First-principles data

Compound	Case	Method	Remark	E<sub>T</sub>,vert(-2→-1) − E<sub>V</sub>(In<sub>0.5</sub>Ga<sub>0.5</sub>As) [eV]	Franck-Condon shift in the final state of the -2 → -1 charge transition [eV]	Mass-weighted structural difference between the equilibrium geometries in charge states -1 and -2 [amu^½ Å]
an As vacancy near the interface of Al2O3 on cation-terminated In0.5Ga0.5As(001)	2.0 Å into the In0.5Ga0.5As from interface 1, the upper cation-terminated (001) face of In0.5Ga0.5As against Al2O3, at a site bonded to 2 Ga + 2 In	hybrid DFT (HSE06)	one site in one model; one charge is only metastable; includes a wider rearrangement of the stack; this method missed its lab check; includes rebonding	0.89	1.05	41.4